Simulation summary

Within r2SCAN+rVV10, RaPtCl6 (space group R-3m) (remark: doubtful) is found to have an orientationally averaged effective hole mass (harmonic average) of 2.652 m_0.
Sc2Se2Te (space group Immm) (+1% isotropic strain within the (001) plane) was studied in SCAN+rVV10, where its orientationally averaged effective hole mass (harmonic average) equals 0.259 m_0, its E(ε) − E(0) equals 1.607 meV/atom and its average in-plane normal stress (+ tensile, − compressive) equals 1.185 GPa.